Simulation summary

According to r²SCAN+rVV10, a free-standing (010) film of 6 cation layers cut from polar orthorhombic (Pca21) HfO2 (polar axis c, 2×1 cell, bare, doped with 1 Ti for Hf per 53 Å² cell, dopants in the second cation layer at the face with the higher vacuum level before doping) (remark: not checked against measurements) has a solution energy (taking up rutile TiO2 and giving off monoclinic HfO2) of -0.343 eV per Ti and a change on doping in the vacuum-level step (face with the higher vacuum level before doping minus face with the lower vacuum level before doping) of -0.15 eV.
At the PBEsol on r²SCAN+rVV10 geometries level, a Pca2_1 ZrO2 (111) slab in vacuum (6 cation layers) (polar axis c, with 1 × (OH⁻ added on the positive face and H⁺ added on the negative face), doped with 1 Ti for Zr per 46 Å² cell, dopants in the outermost cation layer at the polarization's positive face) (remark: not checked against measurements) shows a solution energy (taking up rutile TiO2 and giving off monoclinic ZrO2) of 0.063 eV per Ti.